First-principles data

gas-phase reaction CoCp(CO)2 + SiF(OSiH3)3 → CoF(CO)2 + Si(OSiH3)3(cyclo[CHCHCHCHCH]), second reactant: a molecular model of a fluoride; surface modeled: silica / ωB97X-D3(BJ) (remark: another of the model's groups binds in the highest saddle, which may lie too low) / transition-state entropy at 298 K and 1 bar (relative to the separated reactants, triplet path, step 2 of 2) -194.1 J/(mol K) / zero-point contribution to the transition-state enthalpy (relative to the separated reactants, triplet path, step 2 of 2) -5.1 kJ/mol
the gas-phase reaction Ru(cyclo[CHCHCHCHN])(EtCp) + Si(CH3)(OSiH3)3 → Ru(cyclo[CHCHCHCHN])(CH3) + Si(OSiH3)3(cyclo[C(CH2CH3)CHCHCHCH]), second reactant: a molecular model of a methyl; surface modeled: a low-k organosilicate / ωB97X-D3(BJ) / transition-state entropy at 298 K and 1 bar (relative to the separated reactants, singlet path, step 1 of 2) -233.4 J/(mol K) / zero-point contribution to the transition-state enthalpy (relative to the separated reactants, singlet path, step 1 of 2) 3.7 kJ/mol